First-principles data

According to r2SCAN ΔSCF on r2SCAN+rVV10 geometries, a surface Ta atom (bonded to 5 N, and to S of the adsorbate; 0.5 Å below the adsorbate-free surface's top heavy atom) beside reacted SOCl2 (split into OS (on Ta) and 2 × Cl (on Ta)) on bare, distorted (100) surface of cubic TaN (coverage 0.65 per nm²) (remark: its lab check passed, but had no case like this; the thin slab distorts; the surface is metastable, as it has a lower form; the slab is probably too thin, so it may be 0.4 eV off; its calibration, in a metal, may not carry over; other products may be lower) has a core-level Ta 4f7/2 binding energy (from the Fermi level, calibrated to one measured line) of 23.71 eV.

At the HSE06 on r2SCAN+rVV10 geometries level, a bilayer of MoSiGeN4 (N-Si-N-Mo-N-Ge-N from the bottom) on WSi2N4 in AbBcBbA CaAbAaC stacking (sites lettered from the bottom, anions in capitals, strained to a common lattice) (remark: not checked against measurements) shows a computed band gap of 2.0 eV.

At the RPBE on r2SCAN geometries level, the recoil ejection of O from the surface of chlorinated m-HfO2(-111) with 2.3 terminal Cl and 6.9 bridging Cl per nm² (kick along the outward normal to the O atom, which has 4 O-Hf bonds to the surface and lies 3.14 Å below the highest atom, 1.31 nm² cell at 0 K) (remark: not checked against measurements) shows a frozen-atom removal energy (to take neutral O far away with every atom frozen) of 8.61 eV.

At the r2SCAN+rVV10 on r2SCAN geometries level, one impact of a neutral 25 eV Ar atom on hydroxylated alpha-Al2O3(0001) (15.3 bridging OH/nm²) (incident along the normal, aimed at a point 0.1 Å from the highest Al atom, on a line that passes 1.63 Å from H 0.8 Å above the top and 1.67 Å from H 0.8 Å above the top, slab at 0 K, at the moment of the greatest force on the projectile) (remark: not checked against measurements; one trajectory, not a mean) shows a potential energy (relative to the slab at rest and the projectile far away) of 14.10 eV.

At the HSE06 + one-dimensional multiphonon theory level, N_O–V_Zn in InGaZnO4 [#10] (with its cations ordered, on the O site with 2 Ga + 2 Zn neighbours at a mean 2.03 Å, net spin 0 μB at charge -1 and 1 μB at charge -2, in a metastable form at charge -1) (remark: one charge is never the lowest (negative U); a lower electronic state was found; such values missed their lab check badly, and real capture can be far faster) shows a direct multiphonon capture cross-section at 300 K (electron capture at charge -1) of 8.1e-24 cm², a direct multiphonon capture cross-section at 450 K (electron capture at charge -1) of 1.9e-22 cm², a direct multiphonon capture coefficient at 300 K (electron capture at charge -1) of 1.9e-16 cm³/s and an activation energy of the capture cross-section near 300 K (electron capture at charge -1) of 0.19 eV.

According to r²SCAN, a Zn atom (bonded to 4 O; 2.35 Å from the defect) at interstitial H (charge -1; as a hydroxyl; nearest metals Zn at 2.3 Å, Zn at 2.4 Å, Zn at 2.4 Å, In at 2.7 Å and Zn at 2.8 Å) in amorphous ternary oxide containing indium and zinc in a mole ratio of 1 to 3 (remark: such values missed their lab check; a learned potential made the glass; it may ionize in a larger cell; metals trap two of the electrons, and in HSE06 such forms are almost never as stable as charge +1; includes a lasting rearrangement of the glass) has a quadrupole coupling C_Q of ⁶⁷Zn of 18.6 MHz and a field-gradient asymmetry η of 0.81.

At the PBEsol ΔSCF on r2SCAN+rVV10 geometries level, an N atom (in NH2; bonded to 2 H, and to 2 Al of the surface) of the adsorbed product of the step NH3 → NH2* + H* (NH3 dissociates at a bond to H) on bare Al(111) (coverage 0.91 per nm²) (remark: not checked against measurements; the product may have lower forms) shows a core-level N 1s binding-energy shift (relative to N bonded to 3 H in gaseous NH3, after adding the adsorbate-free surface's work function) of -2.79 eV.

According to optB88-vdW//rev-vdW-DF2, the bond-breaking step that turns adsorbed SiCl2F into adsorbed SiCl2 plus fluorine adatom on Si/Ti-terminated Ti5Si3(0001) (remark: not checked against measurements; the program warned about an electronic state) has a reaction energy (each species adsorbed separately) of -1.20 eV.

According to HSE06 on r2SCAN geometries, an O atom (bonded to 3 In; 1.46 Å from the defect) at interstitial H (charge +1; as a hydroxyl; nearest metals In at 2.6 Å, In at 2.6 Å, In at 2.7 Å, In at 2.7 Å and In at 2.8 Å) in amorphous In-Ga-Zn-O (In:Ga:Zn = 5:1:3) (remark: such values missed their lab check; a learned potential made the glass; the sign means little, as η is near 1) has a quadrupole coupling C_Q of ¹⁷O of 2.46 MHz.

At the DD-RSH-CAM level, a Mg_Ga center in Ga3AlP4 [#215] (an ordered alloy) (remark: this method missed its lab check) shows a highest stable charge of 0.00 e and a lowest stable charge of -1 e.

According to harmonic transition-state theory on r2SCAN+rVV10//rev-vdW-DF2, the reaction Hf(cyclo[CCHCHCHCH])(NH)Cl* → Hf(cyclo[CCHCHCHCH])(NH)* + Cl* on Hf/N-terminated HfN(100) (remark: the same calculation in rev-vdW-DF2 missed its lab check on barriers) has a log10 of the forward rate constant in s⁻¹ (200 °C) of 3.8, a log10 of the forward rate constant in s⁻¹ (300 °C) of 5.4, a log10 of the forward rate constant in s⁻¹ (400 °C) of 6.5 and a log10 of the backward rate constant in s⁻¹ (300 °C, per site at unit coverages) of 8.7.

According to rev-vdW-DF2, the reaction CH3CH2OH* + O* → CH3CH2O* + OH* on Ru(0001) precovered with 9.8 O per nm² (1.02 nm² cell) (remark: not checked against measurements) has a reaction energy (each species adsorbed separately) of 0.19 eV.